First-principles data

Q: What does LDA give for Rb2P3N3 (Fmmm) (remark: doubtful)?
A: The harmonic average of the effective mass of holes over crystal directions is 0.539 m0.

Q: What does r²SCAN give for KSnSe2S (P-1)?
A: The harmonic average of the effective mass of holes over crystal directions is 1.465 m0 and the Γ-point frequency of the computational cell's topmost phonon branch is 449.2 cm⁻¹.

Q: What does PBEsol give for LiTaOsSn (F-43m)?
A: The harmonic average of the effective mass of holes over crystal directions is 0.494 m0, the GH is 87.39 GPa, the modulus of elasticity (Hill average) is 227.5 GPa, the elastic stiffness constant C11 is 267.6 GPa and the elastic stiffness constant C12 is 152.7 GPa.

Task: estimate the r²SCAN result for orthorhombic ZrGe2C3 (Imm2).
Answer: harmonic average of the effective mass of holes over crystal directions 0.659 m0

Q: What does PBEsol give for monoclinic CsAuO2 (C2/m)?
A: The harmonic average of the effective mass of holes over crystal directions is 1.292 m0 and the median optical transition energy is 5.927 eV.

Task: estimate the PBEsol result for tetragonal Sr3La2O5Te (P4/mmm).
Answer: harmonic average of the effective mass of holes over crystal directions 0.773 m0, elastic stiffness constant C11 74.65 GPa, elastic stiffness constant C12 77.16 GPa, elastic stiffness constant C13 47.86 GPa and elastic stiffness constant C33 91.03 GPa

Task: estimate the PBEsol result for trigonal YAgSe2 (P3m1).
Answer: harmonic average of the effective mass of holes over crystal directions 0.397 m0, GH 15.60 GPa, modulus of elasticity (Hill average) 43.21 GPa, elastic stiffness constant C11 96.47 GPa, elastic stiffness constant C12 48.28 GPa and elastic stiffness constant C13 46.82 GPa

Q: What does LAK give for InAl5As4P2 (P3m1)?
A: The harmonic average of the effective mass of holes over crystal directions is 0.378 m0.